With DFT (PBEsol), we obtain for InGa3Al4As8 (R3m) a hole effective mass mh* harmonically averaged over directions of 0.217 m_0, a GH of 38.44 GPa, a Young's modulus E in the Hill approximation of 97.14 GPa, an elastic stiffness constant C11 of 126.6 GPa and an elastic stiffness constant C12 of 42.55 GPa.
Calculations on Br6Li2Re (R-3) with r2SCAN+rVV10 (remark: not the ground state; doubtful) yield a hole effective mass mh* harmonically averaged over directions of 1.984 m_0.
Calculations on As4Br4S3Se (Cm) with rVV10 yield a hole effective mass mh* harmonically averaged over directions of 1.530 m_0, a GH of 9.46 GPa, a Young's modulus E in the Hill approximation of 25.02 GPa, a maximum zone-centre vibrational frequency of the computational cell of 302.1 1/cm and a polycrystalline Poisson's ratio ν (Hill average) of 0.323.
With DFT (PBEsol), we obtain for O3Pt2S3Si2 (Cm) a hole effective mass mh* harmonically averaged over directions of 0.986 m_0.
Calculations on Ba3Br2Cl4 (Amm2) with optB88-vdW (remark: doubtful) yield a hole effective mass mh* harmonically averaged over directions of 1.949 m_0.
With DFT (PBEsol), we obtain for ordered Sc0.5In0.5N (P4/nmm) a hole effective mass mh* harmonically averaged over directions of 0.486 m_0, a GH of 122.2 GPa, a Young's modulus E in the Hill approximation of 303.0 GPa, an elastic stiffness constant C11 of 374.7 GPa and an elastic stiffness constant C12 of 79.64 GPa.
Calculations on F3HLi4 (Pm-3m) with PBEsol+D3(BJ) yield a hole effective mass mh* harmonically averaged over directions of 1.933 m_0.
Calculations on ordered Cs0.75Rb0.25Br0.75I0.25 (Amm2) with r2SCAN+D3(BJ)-ATM (remark: doubtful) yield a hole effective mass mh* harmonically averaged over directions of 2.232 m_0.